Simulation summary

## Zr₃HfS₂Se₄Te₂, isolated sheet
rev-vdW-DF2 results
energy of mixing from Hf2SSe2Te and Zr2SSe2Te as such sheets: -0.017 meV/atom